Calculated properties

Formula  Space group  Theory  Result
EuYF5  C2/c  r2SCAN  volume magnetization μ0M 0.86 T
SrMn₄S₈  R3̄m  r2SCAN  volume magnetization μ0M 0.19 T; electron spin polarisation at εF 17 %
Ce₃AgGeS₇  P6₃  r2SCAN  volume magnetization μ0M 0.13 T
Ba2Sr  I4/mmm  r2SCAN  volume magnetization μ0M 0.008 T; electron spin polarisation at εF 13 %
Tl2HgUBr8  P2/m  r²SCAN+U  volume magnetization μ0M 0.050 T
Tl₂Pb₃PaSe₆  C2/m  r²SCAN+rVV10  volume magnetization μ0M 0.033 T
RhPd₄In₅  P4/mmm  r2SCAN  volume magnetization μ0M 0.012 T; electron spin polarisation at εF 4 %
VMnRu₂  P4/mmm  r2SCAN  volume magnetization μ0M 0.84 T; electron spin polarisation at εF 46 %
WNi₁₄Cu  P4/mmm  r2SCAN  volume magnetization μ0M 0.48 T; electron spin polarisation at εF -69 %
YSc₂S  R3m  r2SCAN  volume magnetization μ0M 0.13 T; electron spin polarisation at εF 45 %
MnScSn₂Te₅  Cmc2₁  r²SCAN+rVV10  volume magnetization μ0M 0.18 T; electron spin polarisation at εF 41 %
Sr₄AlIrO₈  P2₁/c  r2SCAN  volume magnetization μ0M 0.12 T; electron spin polarisation at εF -100 %
KLaPuBr₆  P3̄1c  r²SCAN+rVV10  volume magnetization μ0M 0.20 T
InGa2UBr8  P2/m  r²SCAN+rVV10  volume magnetization μ0M 0.088 T
VPd₁₄Al  P4/mmm  r2SCAN  volume magnetization μ0M 0.047 T; electron spin polarisation at εF 29 %
K4CaPu3O12  Im-3m  r²SCAN+U  volume magnetization μ0M 0.23 T
bonaccordite (Ni₂FeO₂(BO₃))  -  r²SCAN+U  volume magnetization μ0M 0.41 T
Bi₂CuRhO₆  P2₁/c  r²SCAN+U  volume magnetization μ0M 0.001 T; electron spin polarisation at εF 54 %
GaTiSnCl₆  C2  r²SCAN+U+rVV10  volume magnetization μ0M 0.047 T
La6ReO12  R-3  r2SCAN  volume magnetization μ0M 0.038 T
MnSnVF₆  P3̄1c  r²SCAN+U  volume magnetization μ0M 0.17 T
VFeCoRu  Pmmm  r2SCAN  volume magnetization μ0M 1.29 T; electron spin polarisation at εF 32 %
K₅BaZrAs₄  Cc  r²SCAN+rVV10  volume magnetization μ0M 0.030 T; electron spin polarisation at εF -96 %
Ni13Au3  Amm2  r2SCAN  volume magnetization μ0M 0.59 T; electron spin polarisation at εF -74 %